DFT results

Calculations on Sr2AuCrO4 (P4/mmm, no. 123) with revPBE (remark: not the ground state) yield a magnetic moment of 0.49 μB/atom. With GGA-PBE, we obtain for MnO2 (P4_2nm, no. 102) (biaxially strained by +1.5% in the (001) plane) a magnetic moment of 0.00 μB/atom. Calculations on FePdNi2 (R3m, no. 160) with AM05 yield a magnetic moment of 1.09 μB/atom. Calculations on LiSbCr2O6 (Cmm2, no. 35) with r²SCAN yield a magnetic moment of 0.40 μB/atom. With PBE+U, we obtain for Zn2Cr2Nb2O9 (P1, no. 1) a magnetic moment of 0.53 μB/atom. Calculations on HfCrN2 (P-3m1, no. 164) with HSE yield a magnetic moment of 0.58 μB/atom. Calculations on α-CoSO4 (ferromagnetic) with r²SCAN yield a magnetic moment of 0.50 μB/atom. With revPBE, we obtain for MnSe (P6_3/mmc, no. 194) (remark: not the ground state) a magnetic moment of 2.33 μB/atom. Calculations on Sr2RuNbO6 (P4/mmm, no. 123) (at 4.5 GPa) with vdW-DF-C09 (remark: doubtful) yield a magnetic moment of 0.07 μB/atom. With GGA-PBEsol, we obtain for an isolated sheet of VS2 (uniaxial ΔL/L0 = +1.5% along the in-plane direction orthogonal to a shortest lattice vector) a magnetic moment of 0.29 μB/atom. With r²SCAN, we obtain for EuPtAlGa2 (Imm2, no. 44) a magnetic moment of 1.38 μB/atom. Calculations on Tl3CeF6 (Fm-3m, no. 225) (at 1 GPa) with HSE yield a magnetic moment of 0.10 μB/atom. With r²SCAN, we obtain for Bi2RuFeO6 (R3, no. 146) (+1.5% strain applied along the [0001] axis) a magnetic moment of 0.41 μB/atom. Calculations on KCuVN2 (P-4m2, no. 115) (+2% strain applied along the [110] axis) with GGA-PBE yield a magnetic moment of 0.19 μB/atom. With GGA-PBEsol, we obtain for CrTiNbN3 (P3m1, no. 156) (biaxially strained by -1% in the (11-20) plane) a magnetic moment of 0.36 μB/atom. Calculations on CeCuZn (Imm2) with SCAN yield a magnetic moment of 0.22 μB/atom. With GGA-PBEsol, we obtain for CsFeBr4 (P4/mmm, no. 123) a magnetic moment of 0.00 μB/atom. With PBE+U, we obtain for CsAg3Co4F12 (Amm2, no. 38) a magnetic moment of 0.00 μB/atom. With PBE+U, we obtain for Ba4CrRe2O12 (R-3m, no. 166) a magnetic moment of 0.10 μB/atom. Calculations on an isolated sheet of CoBr2 (ε = +2.4% along the shortest lattice translation, zero transverse strain) with GGA-PBEsol yield a magnetic moment of 1.00 μB/atom. Calculations on an isolated sheet of VSnS4 with GGA-PBEsol (remark: doubtful) yield a magnetic moment of 0.13 μB/atom. With r²SCAN, we obtain for ZrVTe8 (P422, no. 89) a magnetic moment of 0.12 μB/atom. Calculations on CsCl-type MnPd (biaxially strained by +1% in the (001) plane) with GGA-PBEsol yield a magnetic moment of 0.00 μB/atom. Calculations on LiFeSnO4 (Imma, no. 74) with PBE+U yield a magnetic moment of 0.00 μB/atom. Calculations on CsFeTe2O6 (P6_3mc, no. 186) with PBE+U yield a magnetic moment of 0.50 μB/atom. Calculations on NaGdNi6O8 (R3, no. 146) with PBE+U yield a magnetic moment of 0.44 μB/atom. Calculations on Fe4Co5Zn3O16 (P-4m2) with r²SCAN yield a magnetic moment of 0.61 μB/atom. Calculations on HfTi2TaO8 (Pm) (on the lattice of HfTi2VO8) with GGA-PBEsol yield a magnetic moment of 0.06 μB/atom. Calculations on bcc Fe (Im-3m) with GGA-PBEsol yield a magnetic moment of 2.21 μB/atom. In experiments on it, the saturation moment per atom is 2.2 μB (bcc, 0 K). Calculations on CsVI3 (P6_3/mmc, no. 194) ((0001)-layered antiferromagnetic order) with GGA-PBEsol yield a magnetic moment of 0.00 μB/atom. Calculations on β-FeB4O7 with PBE+U yield a magnetic moment of 0.00 μB/atom. With LDA, we obtain for Fe2Co (Fmmm, no. 69) (biaxially strained by -0.75% in the (010) plane) a magnetic moment of 2.28 μB/atom.